Computed values

Formula; Case; Method; Remark; Result
Br loss from Ta(NH)Br3* to give Ta(NH)Br2* and Br* on the N-terminated (10-11) facet of epsilon-TaN; -; r2SCAN+rVV10//rev-vdW-DF2; this method puts whole depositions too far uphill; surface reaction energy ΔE, each adsorbate in its own cell -1.23 eV
CH3CH2CH2CH(a) → CH3CH2CH2C(a) + H(a) on the Rh(111) facet; -; RPBE//rev-vdW-DF2; not checked against measurements; surface reaction energy ΔE, each adsorbate in its own cell -0.68 eV
CO2(ads) → CO(ads) + O(ads) on Si-terminated tetragonal WSi2(112); -; r2SCAN+rVV10//rev-vdW-DF2; "not checked against measurements; the surface itself rearranges"; surface reaction energy ΔE, each adsorbate in its own cell -0.04 eV
(100)-(2×1) Si0.5Ge0.5 with one F on each dimer atom; "etch step (*Ge)SiF3 + F2(g) → *GeF + SiF4(g) (F2 breaking the last Si-Ge back bond; once the site has reacted with 2 F2), starting geometry around one Si atom: Si-F bonds of 1.56, 1.59 and 1.59 Å, Si-Ge bond of 2.36 Å, in a cell of 1.22 nm²"; ωB97M-V//r2SCAN+rVV10; "not checked against measurements; one random arrangement of the alloy"; ΔE_rxn (separated reactants → separated products) -6.82 eV
Ru(cyclo-CCH2CH2CHCHCH2CH2CH)(CH2CHCH2)2* → Ru(CH2CHCH2)2* + cyclo-CCH2CH2CHCHCH2CH2CH* on Ru(0001); -; r2SCAN+rVV10//rev-vdW-DF2; this method puts whole depositions too far uphill; surface reaction energy ΔE, each adsorbate in its own cell -0.74 eV
HCOOH* → COOH* + H* on Mo(110) precovered with 6.2 O/nm²; in-plane cell area 1.12 nm²; r2SCAN+rVV10//rev-vdW-DF2; "not checked against measurements; the layer rearranges into a higher form than its reference, and a lower one may exist"; surface reaction energy ΔE, each adsorbate in its own cell -0.56 eV
4H-SiC(000-1) with bilayer-height steps and H termination away from the reaction site; "reaction B(CH3)3(g) → B(CH3)2* + CH3* (dissociative adsorption; B(CH3)2 goes to the C atom and CH3 to the Si atom) at an atom of a step's edge and the lower terrace's nearest (bare Si and bare C), A = 2.62 nm² per surface cell"; HSE06-D3(BJ)//r2SCAN+rVV10; not checked against measurements; ΔE_rxn from the separated reactants to the product -2.27 eV
OH-covered a-SiO2 with 4.1 OH nm⁻²; "reaction O-H* + O-Sn(NMe2)3* → (O)2Sn(NMe2)2* + HNMe2 (later ligand exchange; following O-H* + Sn(NMe2)4 → O-Sn(NMe2)3* + HNMe2; the grafted Sn is bonded to one O of the surface), A = 1.45 nm² per surface cell"; ωB97M-V//r2SCAN+rVV10 with a CCSD(T) cluster correction; "not checked against measurements; one patch of a glass that a learned potential made"; "reaction energy to the separated products 0.45 eV; energy of reaction to the adsorbed products (desorption not included) -0.45 eV; energy cost of desorbing the gaseous product from the surface 0.91 eV"